Calculated properties

La$_2$LuSbO$_7$ [Imma] by HSE06 → theoretical least direct gap 4.50 eV, theoretical band gap with spin-orbit coupling 4.32 eV, theoretical least direct gap with spin-orbit coupling 4.48 eV
K$_2$CoCr$_4$O$_{14}$·2H$_2$O [P$\bar{1}$] by r2SCAN+U → theoretical least direct gap 2.18 eV
anhydrous calcium tartrate [C2/c] by HSE06 → theoretical least direct gap 6.37 eV, theoretical band gap with spin-orbit coupling 6.31 eV
C$_4$H$_{12}$Cl$_4$S$_2$Sn [P2$_1$/c] by HSE06 → theoretical least direct gap 3.83 eV, theoretical band gap with spin-orbit coupling 3.83 eV, theoretical least direct gap with spin-orbit coupling 3.83 eV
C$_6$H$_{10}$CuN$_8$O$_6$ [P$\bar{1}$] by HSE06 → theoretical least direct gap 5.09 eV
Ba$_2$BiGaO$_6$ [R$\bar{3}$m] by HSE06 → theoretical least direct gap 1.99 eV, theoretical band gap with spin-orbit coupling 2.02 eV, theoretical least direct gap with spin-orbit coupling 2.02 eV
C$_{22}$H$_{29}$BO$_4$ [P1] by HSE06 → theoretical least direct gap 4.04 eV, theoretical band gap with spin-orbit coupling 4.04 eV
Cr$_3$B$_7$O$_{13}$F [F$\bar{4}$3c] by HSE06 → theoretical least direct gap 4.83 eV
Rb$_3$MoF$_8$ [Cmc2$_1$] by HSE06 → theoretical least direct gap 2.24 eV
LuYO$_3$ [P6$_3$/mmc] by HSE06 → theoretical least direct gap 4.81 eV, theoretical band gap with spin-orbit coupling 4.72 eV
Gd$_2$H$_2$I$_3$Cl [P3m1] by r2SCAN+rVV10 → theoretical least direct gap 2.73 eV, theoretical band gap with spin-orbit coupling 2.34 eV
CuZn$_4$(TeO$_3$)$_4$Cl$_2$ [P$\bar{1}$] by HSE06 → theoretical least direct gap 3.84 eV, theoretical band gap with spin-orbit coupling 3.77 eV